DFT results

vdW-DF gives the PdNiGe2(010) surface in P21/m (film thickness 3.5 Å) a calculated band gap of 0.00 eV.
DFT (PBEsol) gives the (0001) surface of InGaO3 in R-3 (18.8 Å film) a surface energy γ of 1.19 J m⁻².
PBE+D3(BJ) predicts that substitutional selenium on the sulfur site (SeS) (site 1 of 5) in ordered MoS1.25Te0.75 in P3m1 (1 of 20 replaced) has a calculated energy gap between occupied and unoccupied states of 0.000 eV.
LAK gives the InGaAlAs3(11-20) surface in P3m1 (film thickness 8.2 Å) (remark: doubtful: it includes the strain energy of another functional's geometry) a surface energy γ of 0.65 J m⁻².
DFT (PBE) predicts that NiCu2Al3 in P-3m1 has a density of states N(E) averaged over approximately E_F ± 0.2 eV of 0.205 states/eV per atom.
DFT (PBEsol) gives substitutional copper on the zinc site (CuZn) in Cd2ZnSeTe2 in Imm2 (1 of 5 replaced) (remark: doubtful) a total spin moment m_s of the cell of 0.249 Bohr magnetons and a maximum atom-resolved spin moment of 0.067 Bohr magnetons.
DFT (PBE) predicts that the PdAuSn8(010) surface in C222 (film thickness 17.4 Å) has a surface energy γ of 0.34 J m⁻².
DFT (PBE) gives the NbW2Mo2(010) surface in Fmmm (film thickness 4.5 Å) a density of states at the Fermi level of 0.809 states/eV per atom.
r2SCAN meta-GGA predicts that substitutional hydrogen on the oxygen site (HO) in corundum (Al2O3) (1 of 24 replaced) has a total spin moment m_s of the cell of 1 Bohr magnetons and a maximum atom-resolved spin moment of 0.052 Bohr magnetons.
DFT-LDA predicts that a neutral gallium antisite on the indium site (GaIn) (site 4 of 4) in In4GaAlN6 in P3m1 (36-atom host supercell) has an average outward displacement of the defect's nearest neighbors of -0.163 angstrom and a greatest distance moved by any host atom of 0.190 angstrom.
DFT (PBE) gives substitutional germanium on the aluminum site (GeAl) (site 6 of 6) in ordered Ta0.25Nb0.75Al3 in Pmmm (Ge doping level: 4.17%) a lattice constant a of 3.855 angstrom, a lattice parameter b of 7.710 angstrom, a unit-cell edge length c of 8.594 angstrom, a mean distance between the dopant and its 12 nearest neighbours of 2.847 angstrom and an atomic volume change ΔΩ/Ω_0 of -0.109 %.
SevenNet-l3i5 (machine-learned potential) predicts that η-AuSn4 in Ccce has a formation energy from the elements of -0.07 eV atom⁻¹. When AuSn4 (η, PtSn4 type, Aea2) is measured, the formation enthalpy is -39.5 kJ/mol, or -0.0819 eV/atom.